Calculated properties

As measured, AlAu2 (phase not stated) has a band gap of 0 eV (metallic, no gap). With DFT (r2SCAN), we obtain for MoSi2-type AlAu₂ a theoretical band gap of 0.00 eV. With hybrid DFT (HSE06), we obtain for LiIn2AsS2 (space group I-4m2) a theoretical band gap of 1.60 eV. Calculations on ordered Ba₀.₅Ca₀.₅Si₂ (space group P6/mmm) (1 + 1 superlattice) with hybrid DFT (HSE06) yield a theoretical band gap of 0.00 eV. With DFT-PBEsol, we obtain for AlGaNiPt₂Ti (space group Pmm2) (1 + 1 superlattice) a theoretical band gap of 0.00 eV. With DFT-PBEsol, we obtain for intermetallic WRu₃Al₂ (space group Cmmm) a theoretical band gap of 0.00 eV. Calculations on ordered Zr₂Te₀.₅Se₀.₅ (space group C2/m) with HSE12s yield a theoretical band gap of 0.00 eV. Calculations on ordered Ta₀.₂₅Nb₀.₇₅Ni (space group I4mm) with N12 yield a theoretical band gap of 0.00 eV. With HSE12, we obtain for SrCuP (space group P-6m2) (remark: doubtful) a theoretical band gap of 0.31 eV. Calculations on HfZrW2Si2 (space group Fmm2) with DFT-PBEsol yield a theoretical band gap of 0.00 eV. With DFT-PBEsol, we obtain for Cs2RuI6 (space group Fm-3m) a theoretical band gap of 0.00 eV. Calculations on ordered Zn₀.₅Cd₀.₅S₀.₅Se₀.₂₅Te₀.₂₅ (space group C2) (1 + 1 superlattice) with revTPSS yield a theoretical band gap of 1.14 eV. With hybrid DFT (HSE06), we obtain for the lanthanum scandium phosphide LaSc₃P₄ (space group Cmmm) a theoretical band gap of 0.00 eV. Calculations on a sheet of HfBiTe with N12-SX yield a theoretical band gap of 0.00 eV. Measurements on ZnSnSb2 (I-42d) find a band gap of 0.4 eV (chalcopyrite). Calculations on zinc tin antimonide (space group I4̄2d) with evGW@r²SCAN yield a theoretical band gap of 0.53 eV. With WC, we obtain for AgAuCdCuSc₄ (space group R3m) (1 + 1 superlattice) a theoretical band gap of 0.00 eV. Calculations on intermetallic PdAl (space group Pnma) with optB88-vdW yield a theoretical band gap of 0.00 eV. Experimentally, SbNbO4 (Pna21) has a band gap of 3.1 eV (powder). Calculations on SbNbO4 (space group Cmc21) with M06 yield a theoretical band gap of 4.00 eV. Calculations on AuBa₂Pt₂Sr₂Zn (space group P6̄m2) (2 + 2 superlattice) with hybrid DFT (HSE06) yield a theoretical band gap of 0.00 eV. With DFT-PBEsol, we obtain for Sr3CaAg2Sb2 (space group P-4m2) a theoretical band gap of 0.00 eV. Experiment gives SnSe2 (CdI2 type, P-3m1) a band gap of 1.03 eV (single crystal, 77 K, indirect, forbidden transitions, phonon energy ignored, optical absorption edge). Calculations on tin diselenide (space group I4̄2d) with evGW@r²SCAN yield a theoretical band gap of 2.97 eV. Calculations on the cesium palladium bismuth antimonide Cs₂PdBiSb (space group C2/m) (2 + 2 superlattice) with PBE0 yield a theoretical band gap of 1.82 eV. With TM, we obtain for HfTiPd2Ni2Al2 (space group P-4m2) (1 + 1 superlattice) a theoretical band gap of 0.00 eV. With WC, we obtain for the tantalum titanium silicide TaTiSi₂ (space group Pmc2₁) (2 + 2 superlattice) a theoretical band gap of 0.00 eV. With hybrid DFT (HSE06), we obtain for the silver scandium indium sulfide Ag₂ScInS₄ (space group P222₁) (2 + 2 superlattice) a theoretical band gap of 2.43 eV.